DFT results

compound  method  remark  standard deviation over sites of the lowest single-hop barrier (charge -1, from H on metal to a hydroxyl) [eV]
interstitial H in amorphous In-Ga-Zn-O with an In:Ga:Zn atomic ratio of 1:3:2  HSE06 (relaxed in HSE06)  a learned potential made the glass; not checked against measurements; in r2SCAN it would probably ionise first at some sites; a larger cell would probably lower r2SCAN's barrier at some sites  0.32